Calculated properties

crystal, case, method, remark, result
isolated slab with 5 metal-atom layers built from bulk antipolar Pbca HfO2 in the (211) orientation, "indexed with a = 10.0 Å, b = 5.2 Å, c = 5.0 Å, coverage of 4 H2O per 89 Å² on each surface", r²SCAN+rVV10, not checked against measurements; sensitive to the arrangement of H, mean bond distance of OH bridging 2 cations on the side with the lower vacuum level 2.14 angstrom; average net Bader charge of OH with 2 cation neighbors at the lower-vacuum-level surface -0.69 e; mean bond distance of H2O attached to 1 cation on the side with the lower vacuum level 2.25 angstrom; atoms-in-molecules (AIM) charge averaged over H2O species bonded to 1 cation on the face with the lower-lying vacuum level 0.03 e
unsupported (111) nanosheet comprising 8 cationic layers of orthorhombic Pca21-Hf0.5Zr0.5O2, "Ps along c, interleaved Hf and Zr atomic layers, double-sided H2O adsorption, 4 per side per 45 Å² cell", r²SCAN+rVV10, not checked against measurements, mean bond length ⟨d⟩ between OH and its 2 cation neighbours on the face with positive bound charge 2.20 angstrom; mean net charge from Bader analysis of OH with 2 cation neighbours on the polarisation's positive face -0.71 e; mean bond length ⟨d⟩ between OH and its 3 cation neighbours on the face with positive bound charge 2.29 angstrom; mean net charge from Bader analysis of OH with 3 cation neighbours on the polarisation's positive face -0.70 e; average M–H2O bond length for H2O attached to 1 metal center at the P+ surface 2.42 angstrom; average Bader charge qB of H2O attached to 1 cation on the positively polarised face -0.01 e